First-principles data

At the r²SCAN+rVV10 level, R-3m Pt2Te3(0001) on an I4/mmm Sr4P2O(001) substrate (remark: this method failed a lab check: work of separation) shows a work of separation of 0.59 J/m^2.

According to r²SCAN+rVV10 with HSE06 band edges, the I4_1/amd BaCu2O2(112)/P-3m1 AgScSe2(10-10) heterojunction has a VBM of BaCu2O2 relative to AgScSe2 of -1.03 eV and a CBM of BaCu2O2 relative to AgScSe2 of 0.20 eV.

According to r²SCAN+rVV10, Pnma SrNbO3(100) on a Pnma GdScO3(001) substrate (remark: this method failed a lab check: work of separation) has a work of separation of 3.14 J/m^2.

At the r²SCAN+rVV10 level, CuAu(101) deposited on Ta3N5(011) shows an interfacial distance of 1.19 angstrom.

At the r²SCAN+rVV10 level, P63/mmc Nb2GaC(0001) on R-3m RbLuSe2(0001) shows a minimum interfacial distance of 3.73 angstrom and an interfacial dipole energy of 3.12 eV.

According to r2SCAN, AlGaAs2 with an a-Al0.7Ti0.3O1.65 overlayer (remark: a learned potential made the glass; this method failed its lab check) has an insulator density of 3.057 g/cm3 and an insulator's high-frequency relative permittivity ε_∞ of 3.242.

At the r2SCAN level, O-for-N substitution at the TiN(111)/GaN(10-10) interface (3.03×10¹⁴ per cm²) (remark: the contact is strongly strained; the reference site may not be converged; a lone dopant may differ; an idealized interface; this method failed its lab check on Si and Ge) shows a segregation energy from bulk GaN of -2.71 eV, a segregation energy from bulk TiN of -1.68 eV and a site-energy difference ΔE (TiN interior − GaN interior) of -1.02 eV.

According to r²SCAN+rVV10 with HSE06 band edges, Fm-3m Fe3Al(100)/Pm-3m BaZrO3(100) (remark: this method failed a lab check: a barrier's change between two metals on one substrate) has an n-type barrier height of 1.41 eV and a p-type barrier height of 3.27 eV.

At the r²SCAN+rVV10 level, the P-4m2 CdZnTe2(112) [zincblende (110)]/I-42d ZnSnSb2(110) heterojunction, coincidence cell 2 (remark: not checked against measurements) shows a VBM of CdZnTe2 relative to ZnSnSb2 of -0.67 eV and a CBM of CdZnTe2 relative to ZnSnSb2 of 0.39 eV.

At the HSE06 + SOC level, the Ge0.125Si0.875–Si heterointerface, pseudomorphic on Si0.75Ge0.25(001) shows a CBM of Si relative to Ge0.125Si0.875 of -0.099 eV, a VBM of Ge0.125Si0.875 relative to Si of 0.063 eV, a calculated E_g(Ge0.125Si0.875) of 0.997 eV and a calculated E_g(Si) of 0.961 eV.

At the r²SCAN+rVV10 with HSE06 band edges level, Pm-3m Ti3AlC(100) on Fm-3m GeTe(100) (remark: this method failed a lab check: a barrier's change between two metals on one substrate) shows an n-type barrier height of -0.03 eV and a p-type barrier height of 0.31 eV.

According to r²SCAN+rVV10, Ag(111) on HfO2(100) (polar orthorhombic hafnia structure) (remark: this method failed a lab check: a work of adhesion's change between two substrates) has a work of separation of 0.69 J/m^2, a work of adhesion W_ad (at most 2γ_metal) of 0.69 J/m^2 and a θ_c of 117 deg.

At the r2SCAN level, the interface between crystalline Ti and a-HfSiO4, with 7 O/nm² at the interface (remark: a learned potential made the glass) shows a vacuum work function of the separated metal slab of 4.132 eV and an unrelaxed work of adhesion of 1.971 J/m^2.

According to r2SCAN, the interface between largely disordered Pb and a-ZrO2, with 7 O/nm² at the interface (remark: a learned potential made the glass) has a vacuum work function of the separated metal slab of 4.740 eV.

At the HSE06 level, the F-43m AlAs(110)/I-42d CdSiAs2(110) heterojunction, coincidence cell 3 (remark: this method missed its lab check) shows a VBM of AlAs relative to CdSiAs2 of -0.29 eV and a CBM of AlAs relative to CdSiAs2 of 0.22 eV.

At the r²SCAN+rVV10 level, R-3m LiPb(10-11) on an I4/mmm CaO2(001) substrate (remark: this method failed a lab check: work of separation) shows a work of separation of 2.73 J/m^2.